DFT results

the polar Pca2₁ phase of HfO2 with 50 cat.% Zr (0 GPa, one Hf16Zr16O64 quasirandom supercell, spatially uniform +P to −P switching, cross-plane oxygen motion through Pbcm) was studied in r2SCAN+rVV10 (remark: this method missed its lab check; real films switch at far lower fields), where its intrinsic coercive field from the maximum slope of the switching path, forward equals 15.5 MV/cm and its Ec (intrinsic, max. path slope, backward) equals 15.6 MV/cm.
Pca2₁ ZrO2 with 12.5% In on cation sites, compensated by vacancies on 3.12% of O sites (mechanically free, single SQS configuration Zr28In4O62, uniform polarization flip, spacer layers turn polar and polar layers turn into spacers) was studied in DFT (PBEsol) (remark: the same calculation in r2SCAN+rVV10 missed its lab check; real films switch at far lower fields), where its intrinsic coercive field from the maximum slope of the switching path, forward equals 7.0 MV/cm and its Ec (intrinsic, max. path slope, backward) equals 7.0 MV/cm.
Within r2SCAN meta-GGA, the polar o-phase of HfO2 (Pca2₁) ((001) film, 0% biaxial strain, homogeneous switching with exchange of the polar and spacer layers) (remark: the same calculation in r2SCAN+rVV10 missed its lab check; real films switch at far lower fields) is found to have an intrinsic coercive field from the maximum slope of the switching path, forward of 19.4 MV/cm and an Ec (intrinsic, max. path slope, backward) of 19.4 MV/cm.
Within DFT-LDA, polar orthorhombic (Pca21) Hf0.5Zr0.5O2 with Cd on 3.12% of the cation sites and compensating vacancies on 1.56% of the O sites (stress-free, one quasi-random Zr16Hf15CdO63 cell, uniform polarization reversal through the tetragonal structure) (remark: the same calculation in r2SCAN+rVV10 missed its lab check; real films switch at far lower fields) is found to have an intrinsic coercive field from the maximum slope of the switching path, forward of 10.6 MV/cm and an Ec (intrinsic, max. path slope, backward) of 9.7 MV/cm.
Pca2₁ ZrO2 with 6.25% Sc on cation sites, compensated by vacancies on 1.56% of O sites (biaxially strained (0%) (001) film, single Zr30Sc2O63 SQS, coherent polarization reversal through the tetragonal structure) was studied in DFT (PBEsol) (remark: the same calculation in r2SCAN+rVV10 missed its lab check; real films switch at far lower fields), where its intrinsic coercive field from the maximum slope of the switching path, forward equals 8.4 MV/cm and its Ec (intrinsic, max. path slope, backward) equals 7.8 MV/cm.
Within r2SCAN meta-GGA, polar orthorhombic (Pca21) HfO2 with Lu on 6.25% of the cation sites and compensating vacancies on 1.56% of the O sites (stress-free, one quasi-random Hf30Lu2O63 cell, uniform polarization reversal with the polar and spacer layers swapping roles) (remark: the same calculation in r2SCAN+rVV10 missed its lab check; another path to the same state is lower; real films switch at far lower fields) is found to have an intrinsic coercive field from the maximum slope of the switching path, forward of 14.6 MV/cm and an Ec (intrinsic, max. path slope, backward) of 12.9 MV/cm.
erbium-doped wurtzite AlN (41.7% of cation sites) (cell relaxed to zero stress, single Al28Er20N48 SQS, all units switched together via the layered hexagonal phase) was studied in r2SCAN meta-GGA (remark: the same calculation in r2SCAN+rVV10 missed its lab check; real films switch at far lower fields), where its intrinsic coercive field from the maximum slope of the switching path, forward equals 16.2 MV/cm and its Ec (intrinsic, max. path slope, backward) equals 18.9 MV/cm.
Within DFT-LDA, Pca2₁ Hf0.5Zr0.5O2 with 12.5% Nd on cation sites, compensated by vacancies on 3.12% of O sites (0 GPa, one Hf14Zr14Nd4O62 quasirandom supercell, spatially uniform +P to −P switching, cross-plane oxygen motion through Pbcm) (remark: the same calculation in r2SCAN+rVV10 missed its lab check; real films switch at far lower fields) is found to have an intrinsic coercive field from the maximum slope of the switching path, forward of 19.8 MV/cm and an Ec (intrinsic, max. path slope, backward) of 30.0 MV/cm.
polar orthorhombic (Pca21) ZrO2 with Gd on 3.12% of the cation sites and Ta on 3.12% of the cation sites (stress-free, one quasi-random Zr30GdTaO64 cell, uniform polarization reversal with oxygen crossing the cation planes, through Pbcm) was studied in r2SCAN+rVV10 (remark: this method missed its lab check; real films switch at far lower fields), where its intrinsic coercive field from the maximum slope of the switching path, forward equals 13.7 MV/cm and its Ec (intrinsic, max. path slope, backward) equals 14.0 MV/cm.
Within DFT (PBEsol), dysprosium-doped wurtzite GaN (16.7% of cation sites) (cell relaxed to zero stress, single Ga40Dy8N48 SQS, all units switched together via the layered hexagonal phase) (remark: the same calculation in r2SCAN+rVV10 missed its lab check; real films switch at far lower fields) is found to have an intrinsic coercive field from the maximum slope of the switching path, forward of 29.3 MV/cm and an Ec (intrinsic, max. path slope, backward) of 29.1 MV/cm.
Within DFT (PBEsol), Pca2₁ ZrO2 with 3.12% Sr on cation sites, compensated by vacancies on 1.56% of O sites ((001) film, +2% biaxial strain, Zr31SrO63 SQS cell, homogeneous polarization switching via Pbcm with O crossing the cation planes) (remark: the same calculation in r2SCAN+rVV10 missed its lab check; real films switch at far lower fields) is found to have an intrinsic coercive field from the maximum slope of the switching path, forward of 14.4 MV/cm and an Ec (intrinsic, max. path slope, backward) of 14.3 MV/cm.
wurtzite GaN with Ge on 6.25% of the cation sites and compensating vacancies on 2.08% of the cation sites (stress-free, one quasi-random Ga44Ge3N48 cell, uniform polarization reversal through the layered hexagonal structure) was studied in DFT-LDA (remark: the same calculation in r2SCAN+rVV10 missed its lab check; real films switch at far lower fields), where its intrinsic coercive field from the maximum slope of the switching path, forward equals 38.9 MV/cm and its Ec (intrinsic, max. path slope, backward) equals 38.8 MV/cm.